Computed values

[HSE12s] Ba2SiO4 (P21/m), (010) surface, 11.4 Å film: electron affinity = 1.43 eV
[DFT (PBEsol)] RbNaO (P4/nmm), (100)-oriented surface, 8.1 Å film: electron affinity = 1.35 eV
[HSE06 hybrid DFT] Cd6SSe4Te (C2), (100)-oriented surface, 6.5 Å film: electron affinity = 3.78 eV
[HSE06 hybrid DFT] BaHfP2 (R-3m), (11-20)-oriented surface, 7.8 Å film: electron affinity = 2.74 eV
[HSE03] caesium hexafluoroplatinate(IV) (P-3m1), (11-20)-oriented surface, 12.4 Å film: electron affinity = 3.17 eV
[sX-LDA] Cd3Zn2S5, (100) film, about 8 Å thick ({110} on the underlying cubic axes), with O for the outermost S: electron affinity = 4.50 eV
[WC] Na2LiRhH6 (Fm-3m), (110)-oriented surface, 7.6 Å film: electron affinity = 2.74 eV
[WC] Cs2HgF4 (I4/mmm), (001)-oriented surface, 21.4 Å film: electron affinity = 2.42 eV
[HSE06+D3(BJ)] HfZrSe2Te2 (Pm), sheet, 2 layers (remark: doubtful: this k-mesh is coarse for a metal): electron affinity = 4.87 eV
[HISS+SOC] K2CdGeSe4, (100)-oriented slab, about 8 Å thick (on the ordered crystal's own axes): electron affinity = 3.54 eV
[rVV10] chromium thiochloride (Pmmn), two-dimensional (2D) nanosheet, 1 layer: electron affinity = 5.76 eV
[r2SCAN meta-GGA] SrMgZn2F8 (Cmmm), (010)-oriented surface, 3.5 Å film: electron affinity = 2.59 eV